When bis(hexafluoroacetylacetonato)palladium adsorbed on bare Cu(111) (molecular adsorbate, areal density 0.67 nm⁻²) is calculated with rev-vdW-DF2, the minimum C-Cu distance between adsorbate C and surface Cu is 2.13 angstrom.